Computed values

Crystal; Symmetry; System; Method; Remark; Result
otherwise H-terminated Si(110); -; "reaction SiH2Cl* + H* → SiH2* + HCl(g) (elimination from an adsorbed fragment; the group's Cl leaves with the other site's H) at two bonded surface atoms (Ge-SiH2Cl and Ge-H), cell cross-section 1.25 nm² parallel to the surface"; RPBE//r2SCAN+rVV10; not checked against measurements; reaction energy (to the separated products, at the best site found) 1.95 eV
gaseous SnMe3(OMe); -; name: methoxotrimethyltin; ωB97X-D3(BJ); -; zero-point energy 4.080 eV
4H-SiC; -; interstitial N atom, 4H polytype, neutral, 1 unpaired electron; HSE06; from a small supercell, whose images affect the defect strongly; "on-site force constant of N (softest direction) 5.1 eV/Å²; on-site force constant of N (intermediate direction) 46.0 eV/Å²; on-site force constant of N (stiffest direction) 54.3 eV/Å²"
Ba3CrN3; P63/m; r2SCAN structure; r2SCAN with spin–orbit coupling + Boltzmann transport with a constant mean free path; "the same calculation in r2SCAN missed its lab check; the structure isn't fully relaxed; so anisotropic that a polycrystal's value can lie far from the mean; numerically unsure, as it hardly conducts in one direction"; apparent carrier density from the size of the mean Hall coefficient at 295 K 0.0442 ×10²² cm⁻³